gaseous BH(OiPr), name: hydrido(isopropoxo)boron by binary-encounter-Bethe (BEB) theory on G0W0 levels//ωB97X-D3(BJ) (remark: not checked against measurements) → electron energy at the peak of the ionization cross section 76 eV
gaseous SiF4(thf), name: tetrafluoro(tetrahydrofuran)silicon by binary-encounter-Bethe (BEB) theory on G0W0 levels//ωB97X-D3(BJ) (remark: not checked against measurements) → electron energy at the peak of the ionization cross section 94 eV
gaseous iPrCpH, name: 1-isopropylcyclopentadiene by binary-encounter-Bethe (BEB) theory on G0W0 levels//ωB97X-D3(BJ) (remark: not checked against measurements) → electron energy at the peak of the ionization cross section 72 eV
gaseous C2F6, name: hexafluoroethane by binary-encounter-Bethe (BEB) theory on G0W0 levels//ωB97X-D3(BJ) (remark: not checked against measurements) → electron energy at the peak of the ionization cross section 122 eV
gaseous CS2, name: carbon disulfide by binary-encounter-Bethe (BEB) theory on G0W0 levels//ωB97X-D3(BJ) (remark: not checked against measurements) → electron energy at the peak of the ionization cross section 64 eV
gaseous CaI2, name: calcium diiodide by binary-encounter-Bethe (BEB) theory on G0W0 levels//ωB97X-D3(BJ) (remark: not checked against measurements) → electron energy at the peak of the ionization cross section 48 eV